Calculated properties

[r²SCAN with HSE06's shift] amorphous Si71Al29 oxynitride with 71% N (remark: a learned potential made the glass): calculated Tauc gap energy E_T = 4.73 eV, RI at 633 nm = 1.914
[r²SCAN+rVV10] amorphous Ge14Te67Se19 (remark: a learned potential made the glass): density ρ = 5.279 g/cm3, Young's modulus = 18.1 GPa, mean coordination number (MCN) = 2.38, average distance between bonded atoms = 2.654 Å, per-atom formation energy = 0.0306 eV per atom
[r²SCAN] non-crystalline In2O3–ZnO–SnO2 (39.9 mol% In2O3, 49 mol% ZnO, 11.2 mol% SnO2) (remark: a learned potential made the glass): DC dielectric constant = 14.5
[r²SCAN with HSE06's shift] non-crystalline Si0.92Zr0.08ON0.67 (remark: a learned potential made the glass): calculated Tauc gap energy E_T = 4.00 eV, RI at 633 nm = 1.769
[r²SCAN with HSE06's shift] non-crystalline Hf0.55Al0.45ON0.52 (remark: a learned potential made the glass): calculated Tauc gap energy E_T = 3.82 eV, RI at 633 nm = 2.158
[r²SCAN with HSE06's shift] non-crystalline (ZnO)0.486(SnO2)0.358(Ga2O3)0.127(In2O3)0.029 (remark: a learned potential made the glass): RI at 633 nm = 2.048
[r²SCAN] non-crystalline HfO0.8N0.8 (remark: a learned potential made the glass): DC dielectric constant = 24.5
[r²SCAN] amorphous 62HfO₂-15BaO-15ZrO₂-8SiO₂ (mol%) (remark: a learned potential made the glass): DC dielectric constant = 16.4
[r²SCAN+rVV10] non-crystalline Si71C29 (ρ = 2.306 g/cm³) (remark: a learned potential made the glass): Young's modulus = 134 GPa, average distance between bonded atoms = 2.115 Å, per-atom formation energy = 0.297 eV per atom, mean normal stress (positive in compression) = -5.3 GPa
[HSE06] non-crystalline As40Se21.6S38.4 (at.%) (remark: a learned potential made the glass): calculated E_g (without band tails) = 2.50 eV
[r²SCAN with HSE06's shift] amorphous Ti86Ba8Zr6 oxide (remark: a learned potential made the glass): calculated Tauc gap energy E_T = 4.06 eV, RI at 633 nm = 2.346
[r²SCAN] non-crystalline Ge18As23Te7Se52 (at.%) (remark: a learned potential made the glass): DC dielectric constant = 11.1
[r²SCAN with HSE06's shift] non-crystalline Si0.65Ca0.26Zr0.09O0.8N0.63 (remark: a learned potential made the glass): calculated Tauc gap energy E_T = 3.73 eV, RI at 633 nm = 1.861
[r²SCAN with HSE06's shift] non-crystalline Zr0.84Hf0.1La0.06O1.74N0.15 (remark: a learned potential made the glass): calculated Tauc gap energy E_T = 4.05 eV, RI at 633 nm = 2.240
[r²SCAN+rVV10] non-crystalline ZrO2–TiO2–SiO2 (54 mol% ZrO2, 29 mol% TiO2, 17 mol% SiO2) (remark: a learned potential made the glass): density ρ = 4.514 g/cm3, Young's modulus = 123 GPa, average coordination number of the cations = 5.82, average distance between bonded atoms = 2.023 Å, per-atom formation energy = -3.43 eV per atom
[r²SCAN with HSE06's shift] amorphous Hf40Si34Al26 oxide (remark: a learned potential made the glass): calculated Tauc gap energy E_T = 5.98 eV, RI at 633 nm = 1.772